crystal & symmetry & case & functional & remark & result \\
\hline
Mg3Cd2BeZn2S8 & Cmm2 & - & r2SCAN & - & enthalpy of formation -1.19 eV/atom \\
titanium disulfide & P$\bar{3}$m1 & nanosheet, 1 layer & optB86b-vdW & doubtful: the average over energy may be far from the value at the Fermi level itself, and can even change the other way & density of electronic states g(E) within roughly 0.2 eV on either side of the Fermi level 0.157 states/eV per atom \\
RuNiGeSi & P21 & - & PBEsol & doubtful & Hill-averaged shear modulus G$_{H}$ 88.64 GPa; Hill Young's modulus E$_{H}$ 232.1 GPa; Hill-averaged Poisson ratio 0.309; isotropic aggregate V$_{P}$ 6.123 km/s; polycrystalline shear wave velocity 3.217 km/s; θ$_{D}$ from the mean sound velocity 460.0 K \\
RhCoPt2 & C2/m & (010) surface, 8.1 Å film & PBEsol & - & specific surface energy 2.45 J/m^2 \\